formula	symmetry	system	method	ionization potential [eV]
silver indium selenide (AgInSe2)	R3m	(11-20) surface plane, 6.5 Å film	r²SCAN+D3(BJ)	5.55